First-principles data

DFT-HSE06 run on sinoite (disilicon dinitride oxide), Cu replacing Si (Cu_{Si}), charge 0, spin 3/2, about C1 symmetry, nucleus: Si with 1 O at 1.61 Å and 3 N at 1.71 to 1.77 Å, 3.16 Å from the atom with the most spin (remark: the isotropic part lacks core polarization) finished: isotropic ²⁹Si hyperfine coupling a = 7.95 MHz, axial ²⁹Si hyperfine coupling b (A∥ = a + 2b) = -0.41 MHz
DFT-r2SCAN run on amorphous phase of In-Ga-Zn-O with 1:1:4 cation stoichiometry, O atom (bonded to 1 In, 1 Ga and 2 Zn; 3.97 Å from the defect) at interstitial H (charge +1; as a hydroxyl; nearest metals Ga at 2.5 Å, Zn at 2.5 Å, Zn at 2.5 Å, Zn at 2.6 Å and Zn at 2.9 Å) (remark: such values missed their lab check; a learned potential made the glass) finished: quadrupole coupling C_Q of ¹⁷O = -2.39 MHz, field-gradient asymmetry η = 0.61
r²SCAN-D4/SMD//B3LYP-D4 run on the aqueous cleavage of the Al-N bond of Al(OH)2(H2O)-NHAl(OH)2(H2O) (a cluster model of AlN) by Cl⁻, 3 further explicit waters, etchant at 1 mol/L, a path on which the metal first binds the new group (remark: this method missed its lab check; the change with temperature is unreliable; the metal has fewer neighbors than in many solids, so may react far more easily than its film; the metal may hold too few waters; ωB97M-V's barriers on metals are below measured ones; forms with a further bridge, which can be much lower, were left out) finished: log10 of the Eyring rate per bond in s⁻¹ (80 °C, 1 mol/L of etchant) = 4.4
HSE06 on r²SCAN geometries run on a-SiOₓ with x = 1.5 and one extra Cu atom, Fermi level at mid-gap (remark: not checked against measurements; the glass is a bond-switching model) finished: most stable charge state = 1 e